DFT results

r2SCAN linear response, mean field gives cubic Mn2Ni6H [Fm-3m] (transition: Curie) a Curie temperature T_C in the mean-field approximation (linear-response method) of 1643 K. r2SCAN linear response, mean field gives Ni2ScRuO6 [R3] (transition: Curie) a Curie temperature T_C in the mean-field approximation (linear-response method) of 626 K. r2SCAN linear response gives inverse Heusler Fe2CoSi (transition: Curie) a Curie temperature T_C in the mean-field approximation (linear-response method) of 1495 K, a Weiss temperature from linear-response exchange parameters of 1261 K, a spin-wave bandwidth (linear response) of 993 meV and a linear-response spin-wave stiffness constant of 616 meV Å². r2SCAN linear response, mean field predicts that rhombohedral Ac2CoCrO6 [R-3] (transition: Curie) has a Curie temperature T_C in the mean-field approximation (linear-response method) of 174 K. PBE+U linear response, mean field gives orthorhombic Sr2CrRuO6 [Cmc21] (transition: Curie) a Curie temperature T_C in the mean-field approximation (linear-response method) of 882 K. r2SCAN linear response, mean field gives cubic LiNiCr4S8 [F-43m] (transition: Curie) a Curie temperature T_C in the mean-field approximation (linear-response method) of 605 K. PBE linear response, mean field gives monoclinic Co2SeS3 [Pm] (transition: Curie) a Curie temperature T_C in the mean-field approximation (linear-response method) of 429 K. r2SCAN linear response gives MnCo3C [Pm-3m] (transition: Curie) a Curie temperature T_C in the mean-field approximation (linear-response method) of 1174 K, a Weiss temperature from linear-response exchange parameters of 1024 K, a spin-wave bandwidth (linear response) of 554 meV and a linear-response spin-wave stiffness constant of 392 meV Å². PBE linear response, mean field predicts that Mn2CoGa [F-43m] (transition: Curie) has a Curie temperature T_C in the mean-field approximation (linear-response method) of 1161 K. r2SCAN linear response, mean field gives rhombohedral Ni3OsO6 [R3] (transition: Curie) a Curie temperature T_C in the mean-field approximation (linear-response method) of 684 K. r2SCAN+U linear response predicts that rhombohedral SrLaCoFeO6 [R3] (transition: Curie) has a Curie temperature T_C in the mean-field approximation (linear-response method) of 756 K, a Weiss temperature from linear-response exchange parameters of 338 K, a spin-wave bandwidth (linear response) of 379 meV and a linear-response spin-wave stiffness constant of 206 meV Å². r2SCAN linear response, mean field gives tetragonal CsCoFeO4 [I-4] (transition: Curie) a Curie temperature T_C in the mean-field approximation (linear-response method) of 2410 K. PBE+U linear response, mean field gives triclinic trivanadium pentoxide [P-1] (transition: Curie) a Curie temperature T_C in the mean-field approximation (linear-response method) of 230 K. PBE linear response, mean field gives ThMnCuGe2 [P42/mmc] (transition: Curie) a Curie temperature T_C in the mean-field approximation (linear-response method) of 651 K. r2SCAN+U linear response predicts that monoclinic Li3Ni4Al3O10 [Pm] (transition: Curie) has a Curie temperature T_C in the mean-field approximation (linear-response method) of 419 K. r2SCAN linear response gives CsCo2O6 [Fd-3m] (transition: Curie) a Curie temperature T_C in the mean-field approximation (linear-response method) of 473 K and a Weiss temperature from linear-response exchange parameters of 473 K. r2SCAN linear response, mean field gives YFe2Co3 [P6/mmm] (transition: Curie) a Curie temperature T_C in the mean-field approximation (linear-response method) of 2575 K. r2SCAN+U linear response predicts that Fe3O4 [Imma] (transition: Curie) has a Curie temperature T_C in the mean-field approximation (linear-response method) of 857 K, a Weiss temperature from linear-response exchange parameters of -704 K, a spin-wave bandwidth (linear response) of 125 meV and a linear-response spin-wave stiffness constant of 586 meV Å². r2SCAN linear response, mean field predicts that monoclinic FeMoCl6 [Cc] (transition: Curie) has a Curie temperature T_C in the mean-field approximation (linear-response method) of 377 K. PBE linear response, mean field predicts that cubic triiron silicide [Pm-3m] (transition: Curie) has a Curie temperature T_C in the mean-field approximation (linear-response method) of 1308 K. r2SCAN linear response, mean field gives tetragonal Zn3Ni3Co2Se8 [P-4] (transition: Curie) a Curie temperature T_C in the mean-field approximation (linear-response method) of 486 K. r2SCAN linear response predicts that tetragonal MnFeGaS4 [I-4] (transition: Curie) has a Curie temperature T_C in the mean-field approximation (linear-response method) of 889 K, a Weiss temperature from linear-response exchange parameters of -967 K and a spin-wave bandwidth (linear response) of 109 meV. r2SCAN linear response predicts that triclinic FePdF5 [P-1] (transition: Curie) has a Curie temperature T_C in the mean-field approximation (linear-response method) of 539 K, a Weiss temperature from linear-response exchange parameters of -350 K and a spin-wave bandwidth (linear response) of 162 meV. r2SCAN linear response, mean field predicts that cubic Cs2CoPdF6 [Fm-3m] (transition: Curie) has a Curie temperature T_C in the mean-field approximation (linear-response method) of 540 K.